Calculated properties

Within HSE06@PBE, Cd1 Te2 Zn1 [R3m] ((0001) biaxial strain, ε = -1%) is found to have a calculated band gap of 1.35 eV.
Cu1 O1 S1 Sb1 [R3m] (P = 8 GPa) was studied in PBE, where its lattice constant a equals 3.832 Å, its lattice constant c equals 15.14 Å, its density equals 6.040 g/cm³, its mean distance to the nearest neighbour equals 2.223 Å, its shortest distance from S to its first shell of neighbours equals 2.234 Å and its longest distance from S to its first shell of neighbours equals 2.460 Å.
Within PET-OMAD-S (machine-learned potential), Al2 As1 Ga1 P2 [Imm2] is found to have a formation energy of -0.47 eV per atom.
Within PBE, As2 Ca1 Mg2 [P-3m1] (remark: without LO-TO splitting) is found to have a highest zone-center phonon frequency of 269 cm⁻¹.